Calculated properties

a (0001)-oriented LiRhF6 surface (space group R-3, no. 148) (terminated by a half layer of Li over 3 F) was studied in r2SCAN meta-GGA, where its surface energy equals 0.20 J/m². The (101) surface of W5Si3 (space group I4/mcm) (ending in W over Si) was studied in r2SCAN meta-GGA, where its tensile surface stress averaged over directions equals 3.1 N/m. An Ag monovacancy in Ag2MgGeO4 (space group I-4, no. 82) (site 2c at 0 0.5 0.25) was studied in r²SCAN with HSE06 band edges (remark: further charges may be stable), where its unpaired electrons (charge 0) equals 1 and its unpaired electrons (charge -1) equals 0.00. Within r²SCAN with HSE06 band edges, interstitial H in Mg2Zn3SeS4 (space group I-4m2) (in the growth that favours it most) is found to have a formation energy with Fermi level in mid gap of 1.83 eV. A neutral As monovacancy in CdAlAsSe (space group R3m, no. 160) (As-rich) was studied in r²SCAN+rVV10, where its unrelaxed formation energy equals 4.86 eV and its change of net moment equals 1 μB. Within r2SCAN meta-GGA, Nb on Mo's site next to P on S's site in 2H-MoS2 (space group P63/mmc) is found to have a lowest energy found relative to the nearest pair (charge -2, 3.98 Å apart) of -0.33 eV, a lowest energy found relative to the nearest pair (charge -2, 4.61 Å apart) of -0.60 eV and a lowest energy found relative to the nearest pair (charge -2, 5.08 Å apart) of -0.35 eV. Within HSE06 hybrid DFT, a (011)-oriented BaRuO4 surface (space group P21/c, no. 14) (terminated by O over O and BaRu, from the bulk band edges) is found to have an electron affinity of 3.79 eV. Within r²SCAN+rVV10, a self-trapped hole in Mg2Al2Se5 (space group P-3m1) is found to have a trapping energy of 0.02 eV. Within r²SCAN+rVV10, SrZnAsI (space group R-3m, no. 166) is found to have a nearest neighbours (Zn–As) of 2.56 Å, a nearest neighbours (Sr–As) of 3.15 Å and a nearest neighbours (Sr–I) of 3.21 Å. Within HSE06 hybrid DFT, a N-on-O substitution paired with a B-on-Si substitution in hafnium silicate (HfSiO4) (space group I41/amd, no. 141) is found to have a binding energy (positive if they attract) (Fermi level at mid-gap) of -0.60 eV, a binding energy (positive if they attract) (Fermi level at the conduction band's bottom) of -0.60 eV and a binding energy (positive if they attract) (between neutral defects) of 1.65 eV. A N-on-S substitution in ZrSnS3 (space group Pnma, no. 62) (site 4c at 0.01 0.25 0.89, in the growth that favours it most) was studied in r²SCAN+rVV10 with HSE06 band edges, where its formation energy with Fermi level at valence band top (charge 0) equals 1.62 eV and its formation energy with Fermi level at valence band top (charge -1) equals 1.64 eV. Within r2SCAN meta-GGA, a dilute Bi solute in Pt2Si (space group I4/mmm) (remark: it replaces Si; with a chemical potential of -1.88 eV for the replaced atom) is found to have a heat of solution from its element of 1.59 eV.